Ga vacancy near the interface of SiO2 on the polar faces of Al0.25Ga0.75N, 5.8 Å into the Al0.25Ga0.75N from interface 1, the metal face, (0001), of Al0.25Ga0.75N against SiO2, site bonded to 4 N by TASK (remark: one site in one model; a metastable level in HSE06; the defect moves or rebonds away from this site; includes a wider rearrangement of the stack; not converged with the cell's size; an unsure charge correction; a broken-symmetry spin state; the same calculation in HSE06 missed its lab check) => transition level above valence band of Al0.25Ga0.75N (+3/+1) 0.24 eV
an N vacancy near the interface of Si3N4 on the polar faces of Al0.25Ga0.75N, 1.4 Å into the Al0.25Ga0.75N from interface 1, the metal face, (0001), of Al0.25Ga0.75N against Si3N4 by HISS (remark: one site in one model; the same calculation in HSE06 missed its lab check) => transition level above valence band of Al0.25Ga0.75N (+3/+1) 1.08 eV, transition level above valence band of Al0.25Ga0.75N (+1/0) 3.81 eV, transition level above valence band of Al0.25Ga0.75N (0/-1) 4.02 eV
near-interface O interstitial at Al2O3 on Al0.25Ga0.75N(0001), 0.5 Å into the Al0.25Ga0.75N from interface 1, the Ga face, (0001), of Al0.25Ga0.75N against Al2O3, bonded to 1 Al + 3 Ga at charge +2, bonded to 1 Al + 2 Ga at charge -2 by TASK (remark: one site in one model; includes a wider rearrangement of the stack; the defect moves or rebonds away from this site; the same calculation in HSE06 missed its lab check) => transition level above valence band of Al0.25Ga0.75N (+2/+1) 0.59 eV, transition level above valence band of Al0.25Ga0.75N (+1/0) 0.65 eV